Computed values

Compound, System, Method, Remark, Result
w-GaN with 18.8% Ti and 6.25% compensating vacancies on the cation sublattice, "0 GPa, Ga36Ti9N48 quasirandom supercell, single configuration", r2SCAN, not checked against measurements, lattice constant a 3.218 Å; lattice constant c 5.158 Å
individual copper atom adsorbed on Mo(110) with 1/4 ML of copper embedded in the first atomic layer, -, transition-state theory on PBEsol with r²SCAN+rVV10's prefactor, "not checked against measurements; the added element's arrangement is assumed; the prefactor is assumed, and may be tenfold off", rate per path of exchange with a surface atom (25 °C) 9.2e-05 s⁻¹; rate per path of exchange with a surface atom (100 °C) 0.19 s⁻¹; rate per path of exchange with a surface atom (250 °C) 1100 s⁻¹; rate per path of exchange with a surface atom (400 °C) 140000 s⁻¹
amorphous In-Ga-Zn oxide (In:Ga:Zn = 10:1:1), "In atom (neighbours O at 2.15, 2.18, 2.20, 2.20, 2.28 and 2.32 Å; nearest metal In at 3.18 Å; 3.63 Å from the defect) at interstitial H (charge +1; as a hydroxyl; nearest metals In at 2.5 Å, In at 2.6 Å, In at 2.6 Å, In at 2.9 Å and In at 3.1 Å)", r2SCAN, "such values missed their lab check, which had only other elements; a learned potential made the glass; the sign means little, as η is near 1", quadrupole coupling C_Q of ¹¹⁵In -108 MHz; field-gradient asymmetry η 0.93
gas-phase reaction of RhCl(PF3) with SiH4 giving the oxidative-addition product RhH(SiH3)Cl(PF3), -, PBE0-D3(BJ)//ωB97X-D3(BJ), the same calculation in ωB97M-V missed its lab check on transition metals' reaction enthalpies, reaction enthalpy at 298 K -179.3 kJ/mol